First-principles data

Q: What does HSE06 give for Cu on B's site in BN [F-43m] (charge +1, spin 3/2, about Td symmetry, nucleus: B with 4 N at 1.56 to 1.57 Å, 3.62 Å from the atom with the most spin, mean of 6 alike)?
A: The C_Q(¹¹B) is -0.09 MHz and the Voronoi atomic spin population ρ is 0.000 electrons.